First-principles data

Task: estimate the PET-OMat-S (machine-learned potential) result for Pd-site Cd (site 4 of 4) in Pd9Mn2Zr (space group P4/mmm) (1/18 substitution).
Answer: substitutional energy 0.11 eV

Task: estimate the PET-OMat-S (machine-learned potential) result for Sr-site Ba (site 1 of 2) in Bi2Sr2O7 (space group Imma) (1/8 substitution).
Answer: substitutional energy 0.55 eV

Task: estimate the DFT (r2SCAN) result for Ga-site Zn in Ga2In9Mg (space group P4/mmm) (1/4 substitution).
Answer: substitutional energy 0.17 eV

Task: estimate the hybrid DFT (HSE06) result for Br-site I in NaBrF2 (space group P6_3/mmc) (1/8 substitution) (remark: doubtful: it includes the strain energy of another functional's geometry).
Answer: substitutional energy -0.34 eV

Q: What does hybrid DFT (HSE06) give for C-site B (site 2 of 2) in Hf8C3N2 (space group C2/m) (1/6 substitution) (remark: doubtful: it includes the strain energy of another functional's geometry)?
A: The substitutional energy is 0.88 eV.

Task: estimate the MACE-MPA-0 (machine-learned potential) result for N-site Cl in AlZr4N2 (space group Cmcm) (1/8 substitution).
Answer: substitutional energy 2.65 eV

Task: estimate the r2SCAN+rVV10 result for Mn substituting for Sb (5-fold site) in stibnite Sb2S3 (space group Pnma) (1 in 16).
Answer: substitutional energy -0.81 eV

Task: estimate the PET-MAD-S 1.6 (machine-learned potential) result for As substituting for Ge (next to 4 Si) in SiGe (space group P-4m2) (1 in 32).
Answer: substitutional energy 0.18 eV

Q: What does DFT (r2SCAN) give for Co-site Au in Al9CoRuMo (space group R3) (1/4 substitution) (remark: doubtful: the cells may differ in a second way, such as a distortion that only some of them made, so their differences needn't come from the stated change)?
A: The substitutional energy is -0.20 eV.

Q: What does N12 give for Si substituting for P (site 5 of 7) in Ga2Al5P7 (space group R3m) (1 in 21) (remark: doubtful: it includes the strain energy of another functional's geometry)?
A: The substitutional energy is 2.80 eV.

Q: What does DFT-PBEsol give for Ni-site Au (site 3 of 3) in Ni7Nb (space group P-6m2) (1/21 substitution)?
A: The substitutional energy is 0.48 eV.

Task: estimate the DFT (r2SCAN) result for Si-site Ga (next to 4 C) in disilicon carbide (space group I-4m2) (1/20 substitution).
Answer: substitutional energy 0.01 eV

Task: estimate the vdW-DF3-opt1 result for Cd-site In in stannite-type CdCu2GeTe4 (1/5 substitution) (remark: doubtful: it includes the strain energy of another functional's geometry).
Answer: substitutional energy 0.18 eV

Q: What does MS1 give for Al-site Ni in AlTa2C MAX phase (1/8 substitution) (remark: doubtful: it includes the strain energy of another functional's geometry)?
A: The substitutional energy is 1.14 eV.

Task: estimate the r2SCAN+D4 result for Br-site Se in CuAs7PS7Br (space group P2_1/c) (1/4 substitution).
Answer: substitutional energy 1.90 eV

Q: What does hybrid DFT (HSE06) give for W-site vanadium in orthorhombic tungsten monoboride (1/14 substitution)?
A: The substitutional energy is -1.58 eV.